Computed values

Within LAK ΔSCF on r2SCAN geometries, a Ga atom (with a share of the trapped electrons; neighbours O at 1.89, 1.98, 2.03 and 2.04 Å; nearest metal Ga at 2.45 Å; 1.5 Å from the defect) at an O vacancy (charge 0; the missing O was bonded to 3 Ga; nearest metals Ga at 1.4 Å, Ga at 1.5 Å, Ga at 2.3 Å, Ga at 3.2 Å and Ga at 3.6 Å) in am-Ga₂O₃ (remark: not checked against measurements; a learned potential made the glass) is found to have a Ga 2p XPS binding energy shift vs. the mean over Ga atoms in the defect-free film of -0.96 eV. A Ga atom (neighbours O at 1.81, 1.82, 1.84 and 1.86 Å; nearest metal In at 3.10 Å) in a-InGaZnO₄ at a low density of 5.24 g/cm³ (melt-quench model no. 8, without defects) was studied in HSE06 ΔSCF on r2SCAN geometries (remark: not checked against measurements; a learned potential made the glass), where its Ga 2p XPS binding energy shift vs. the mean over Ga atoms in the defect-free film equals -0.16 eV. Within HSE06 ΔSCF on r2SCAN geometries, As on N's site next to a vacancy of N in wurtzite GaN in P63mc (charge +3, atom: Ga with 2 N at 1.86 Å and 1 As at 2.24 Å, 2.2 Å from the defect) (remark: such values missed their lab check, which had only other elements) is found to have a Ga 2p core-level shift (CLS) referenced to the ideal bulk crystal of 1.83 eV. Within LAK ΔSCF on r2SCAN geometries, a Ga atom (with a share of the trapped electrons; neighbours O at 1.98, 1.99 and 2.02 Å; nearest metal Zn at 2.50 Å; 1.62 Å from the defect) at an O vacancy holding one H (charge -1; as H on metal; the missing O was bonded to 1 In, 1 Ga and 2 Zn; nearest metals Zn at 1.4 Å, Ga at 1.6 Å, Zn at 2.3 Å, In at 2.4 Å and Ga at 3.4 Å) in amorphous In-Ga-Zn oxide (In:Ga:Zn = 1:3:2) (remark: not checked against measurements; a learned potential made the glass; it may ionize in a larger cell; metals trap two of the electrons, and in HSE06 such forms are almost never as stable as charge +1; without the cell's charged background, about 0.2 eV higher per unit of positive charge) is found to have a Ga 2p XPS binding energy shift vs. the mean over Ga atoms in the defect-free film of -0.53 eV.